r2SCAN meta-GGA gives hexagonal Pt3 V1 (P63/mmc, No. 194) an a-axis length of 5.503 Å, a unit-cell edge length c of 4.491 Å, a density ρ of 17.94 g/cm3, a mean NN distance of 2.716 Å and a minimum interatomic distance of 2.709 Å.